Computed values

monoclinic As$_{2}$Ca$_{3}$MgN$_{2}$Zn$_{2}$ (Pm) | PBEsol | formation energy per atom -0.80 eV/atom
trigonal Al$_{3}$Ba$_{2}$GaO$_{8}$ (P3) | HSE06 | formation energy per atom -2.95 eV/atom
Pd4Cu2InGa (I4/mmm) | PBEsol | formation energy per atom -0.44 eV/atom
tetragonal Al$_{5}$CuNiPt (P4mm) | SCAN (remark: doubtful: it includes the strain energy of another functional's geometry) | formation energy per atom -0.57 eV/atom